Computed values

formula  system  method  remark  segregation energy from its most stable site in bulk Mo (negative if bound) (most stable site) [eV]
[1-10]-axis Σ11 (332) symmetric tilt CSL boundary with oxygen solute atoms in body-centred cubic molybdenum  segregant areal density 1.07 nm^-2  r2SCAN meta-GGA  this method missed its lab check  -2.60